DFT results

Crystal & Symmetry & Functional & Remark & ΔHf [eV atom⁻¹] & measured \\
\hline
Ga2O & P63mc, No. 186 & WC & doubtful: it includes the strain energy of another functional's geometry & -0.8 & Ga2O (phase not stated): formation enthalpy = -85 kcal/mol (298 K) \\
HfMoC2 & P63/mmc, No. 194 & LDA & doubtful: it includes the strain energy of another functional's geometry & -0.6 & - \\
CaAu2P & Cm, No. 8 & GGA-PBEsol & - & -0.6 & - \\
Ni4Au & C2/m & r²SCAN & - & 0.2 & - \\